{"formula": "Bi1 Sb1 Sc2", "sg": "P6_3/mmc, no. 194", "case": "at 2 GPa", "xc": "r2SCAN", "lowest optical phonon at the zone centre (negative if imaginary) [cm⁻¹]": 60.33}
{"formula": "H1 Li1 Se1", "sg": "Cc, no. 9", "case": "-0.8% uniaxial strain along [001]", "xc": "PET-OMat-S (machine-learned potential)", "lowest optical phonon at the zone centre (negative if imaginary) [cm⁻¹]": 76.76}